Simulation summary

Crystal & Case & Method & Remark & Reaction energy ΔE for taking up the ligand [eV] \\
\hline
CuCl2(001) & reaction Cu* + SMe2(g) → Cu(SMe2)* at a top Cu atom (originally bonded to 4 Cl), 1.67 nm² cell & HSE06-D3(BJ)//r2SCAN+rVV10 & not checked against measurements; a lower magnetic state may exist; a state may be metastable; its electronic state is in doubt & -0.17 \\
six-coordinate site of α-AlF$_{3}$(01$\bar{1}$2) & reaction Al* + F* + HCl(g) → AlCl* + HF(g) at a top Al atom (originally bonded to 6 F), surface area of 1.92 nm² per cell & rev-vdW-DF2//r2SCAN+rVV10 & not checked against measurements & 0.35 \\
α-PdCl$_{2}$(110) surface & reaction Pd(THF)* + THF(g) → Pd(THF)2* at a top Pd atom (originally bonded to 4 Cl), surface area of 1.55 nm² per cell & HSE06-D3(BJ)//r2SCAN+rVV10 & not checked against measurements; a state may be metastable & -0.56 \\
($\bar{1}$11) HfF$_{4}$ surface & reaction Hf(NMe2)* + F* + Ga(NMe2)3(g) → Hf(NMe2)2* + GaF(NMe2)2(g) at a top Hf atom (originally bonded to 6 F), surface area of 1.78 nm² per cell & r2SCAN+rVV10 & not checked against measurements; a state may be metastable & 0.20 \\
ZnF2(110) with one added ZnF2 unit & reaction Zn* + F* + HBr(g) → ZnBr* + HF(g) at the added Zn atom (originally bonded to 5 F), 1.65 nm² cell & ωB97M-V//r2SCAN+rVV10 & not checked against measurements & -0.58 \\
amorphous HfOF$_{2}$ & reaction HfBr3* + F* + SiBr4(g) → HfBr4* + SiFBr3(g) at a top Hf atom (originally bonded to 6 F), surface area of 1.39 nm² per cell & ωB97M-V//r2SCAN+rVV10 & not checked against measurements; a state may be metastable; one site of one small amorphous model & 0.03 \\
NiCl$_{2}$(10$\bar{1}$4) surface with one added formula unit of NiCl$_{2}$ & reaction Ni(Me2amd)* + Cl* + H(Me2amd)(g) → Ni(Me2amd)2* + HCl(g) (Me2amd = N,N'-dimethylacetamidinate) at the added Ni atom (originally bonded to 4 Cl), surface area of 1.44 nm² per cell & HSE06-D3(BJ)//r2SCAN+rVV10 & not checked against measurements; another spin state is close in energy & 0.20 \\
six-coordinated surface site of GaF$_{3}$(01$\bar{1}$2) & reaction Ga(OCH3)2* + F* + Si(CH3)3(OCH3)(g) → Ga(OCH3)3* + SiF(CH3)3(g) at a top Ga atom (originally bonded to 6 F), surface area of 2.01 nm² per cell & r2SCAN+rVV10 & not checked against measurements; a state may be metastable & -0.19 \\
fluorinated monoclinic HfO2(-111), with 18.3 F per nm² & reaction Hf(hfac)* + F* + Hhfac(g) → Hf(hfac)2* + HF(g) at a top Hf atom (originally bonded to 6 F; already out on the surface, 6.3 Å from its lattice site), in a rebuilt form of the surface, 1.31 nm² cell & rev-vdW-DF2//r2SCAN+rVV10 & not checked against measurements; crowded by its periodic images; the surface has many rebuilt forms, and lower ones may exist; the surface is metastable, as it has a lower form & -0.82 \\
bare bixbyite Y$_{2}$O$_{3}$(111) surface & reaction Y(acnac)* + Hacnac(g) → Y(acnac)2* + H* (on O) (acnac = 4-iminopent-2-en-2-olate) at a top Y atom (originally bonded to 5 O), surface area of 1.94 nm² per cell & HSE06-D3(BJ)//r2SCAN+rVV10 & not checked against measurements; a state may be metastable & -2.29 \\
fluorinated bixbyite In2O3(111), with 3.4 F per nm² & reaction In(dmae)* + F* + Hdmae(g) → In(dmae)2* + HF(g) (dmae = 2-dimethylaminoethoxide) at a top In atom (originally bonded to 3 O and 3 F), 1.78 nm² cell & ωB97M-V//r2SCAN+rVV10 & not checked against measurements; a state may be metastable; crowded by its periodic images & -0.31 \\
amorphous SiO$_{2}$ bearing 1.4 free OH groups per nm² & reaction Si(acnac)2* + Hacnac(g) → Si(acnac)3* + H* (on O) (acnac = 4-iminopent-2-en-2-olate) at a top Si atom (originally bonded to 4 O), surface area of 1.45 nm² per cell & rev-vdW-DF2//r2SCAN+rVV10 & not checked against measurements; a state is an ion pair, not a neutral adsorbed molecule; a state may be metastable; another Si also takes a fifth neighbour, which the equation doesn't show; crowded by its periodic images; one patch of a glass that a learned potential made; the site is in a strained three-membered ring; the surface is metastable, as it has a lower form & -1.41 \\
(111) BaF$_{2}$ surface & reaction BaCl* + F* + SiCl4(g) → BaCl2* + SiFCl3(g) at a top Ba atom (originally bonded to 7 F), surface area of 1.48 nm² per cell & r2SCAN+rVV10 & not checked against measurements & -0.73 \\
fivefold site of ScF$_{3}$(100) & reaction ScI* + F* + HI(g) → ScI2* + HF(g) at a top Sc atom (originally bonded to 5 F), surface area of 1.62 nm² per cell & RPBE//r2SCAN+rVV10 & not checked against measurements; a state may be metastable; includes a rearrangement of the surface & 0.84 \\
(100) surface of β-ZrF$_{4}$ with one ZrF$_{4}$ unit added & reaction Zr* + F* + Htfac(g) → Zr(tfac)* + HF(g) (tfac = trifluoroacetylacetonate) at the added Zr atom (originally bonded to 6 F), surface area of 1.54 nm² per cell & rev-vdW-DF2//r2SCAN+rVV10 & not checked against measurements & -0.54 \\
GaN(0001) with 0.75 ML F (relative to top-layer Ga) & reaction Ga* + F* + Ga(NMe2)3(g) → Ga(NMe2)* + GaF(NMe2)2(g) at a top Ga atom (originally bonded to 3 N and 3 F), surface area of 1.40 nm² per cell & rev-vdW-DF2//r2SCAN+rVV10 & not checked against measurements; the polar slab has an unscreened field & -0.79 \\
(10$\bar{1}$4) FeCl$_{2}$ surface & reaction Fe* + Cl* + CH4(g) → Fe(CH3)* + HCl(g) at a top Fe atom (originally bonded to 5 Cl), surface area of 1.50 nm² per cell & HSE06-D3(BJ)//r2SCAN+rVV10 & not checked against measurements & 2.45 \\
pristine amorphous Al$_{2}$O$_{3}$ surface & reaction Al* + CH3OH(g) → Al(OCH3)* + H* (on O) at a top Al atom (originally bonded to 3 O), surface area of 1.11 nm² per cell & r2SCAN+rVV10 & not checked against measurements; one patch of a glass that a learned potential made & -2.54 \\
Ni(111) with a single adatom & reaction Ni* + Hhfac(g) → Ni(hfac)* + 0.5 H2(g) at the added Ni atom (originally bonded to 3 Ni), surface area of 1.30 nm² per cell & RPBE//r2SCAN+rVV10 & not checked against measurements & 0.70 \\
fluorinated β-Ga2O3(010), with 11.6 F per nm² & reaction Ga(NH2)2* + F* + NH3(g) → Ga(NH2)3* + HF(g) at a top Ga atom (originally bonded to 3 F and 2 O), 1.37 nm² cell & r2SCAN+rVV10 & not checked against measurements; a state may be metastable; the surface is metastable, as it has a lower form & 0.56 \\
(001) SnF$_{4}$ surface & reaction Sn* + F* + Hacnac(g) → Sn(acnac)* + HF(g) (acnac = 4-iminopent-2-en-2-olate) at a top Sn atom (originally bonded to 6 F), surface area of 1.65 nm² per cell & RPBE//r2SCAN+rVV10 & not checked against measurements & -0.03 \\
bare (0001) surface of hexagonal La$_{2}$O$_{3}$ & reaction LaCl3* + CO(g) → LaCl3(CO)* at a top La atom (originally bonded to 6 O), surface area of 1.20 nm² per cell & HSE06-D3(BJ)//r2SCAN+rVV10 & not checked against measurements; a state may be metastable & -0.07 \\
LaCl3(10-10) & reaction La(THF)* + THF(g) → La(THF)2* at a top La atom (originally bonded to 8 Cl), 1.96 nm² cell & rev-vdW-DF2//r2SCAN+rVV10 & not checked against measurements; a state may be metastable & -0.46 \\
(01$\bar{1}$2) InF$_{3}$ surface & reaction In* + F* + Hacnac(g) → In(acnac)* + HF(g) (acnac = 4-iminopent-2-en-2-olate) at a top In atom (originally bonded to 6 F), surface area of 1.17 nm² per cell & r2SCAN+rVV10 & not checked against measurements & -0.46 \\
uncovered (110) surface of SnO$_{2}$ in the rutile structure & reaction Sn* + Hdmae(g) → Sn(dmae)* + H* (on O) (dmae = 2-dimethylaminoethoxide) at a top Sn atom (originally bonded to 5 O), surface area of 1.29 nm² per cell & rev-vdW-DF2//r2SCAN+rVV10 & not checked against measurements; a state may be metastable; sensitive to the slab's thickness & -2.84 \\
(111) SrF$_{2}$ surface & reaction Sr(OCH3)* + F* + Si(CH3)3(OCH3)(g) → Sr(OCH3)2* + SiF(CH3)3(g) at a top Sr atom (originally bonded to 7 F), surface area of 1.29 nm² per cell & RPBE//r2SCAN+rVV10 & not checked against measurements & 0.47 \\
clean (111) surface of Cu$_{2}$O & reaction Cu* + CF3COOH(g) → Cu(CF3COO)* + H* (on O) at a top Cu atom (originally bonded to 1 O), surface area of 1.24 nm² per cell & RPBE//r2SCAN+rVV10 & not checked against measurements & -0.87 \\
fivefold site of CrF$_{3}$(01$\bar{1}$2) & reaction Cr* + F* + SiCl4(g) → CrCl* + SiFCl3(g) at a top Cr atom (originally bonded to 5 F), surface area of 1.27 nm² per cell & r2SCAN+rVV10 & not checked against measurements; a state may be metastable & -0.72 \\
CoCl2(10-14) with one added CoCl2 unit & reaction Co(PEt3)* + PEt3(g) → Co(PEt3)2* at the added Co atom (originally bonded to 4 Cl), 1.49 nm² cell & RPBE//r2SCAN+rVV10 & not checked against measurements; another spin state is close in energy; its electronic state is in doubt & -0.20 \\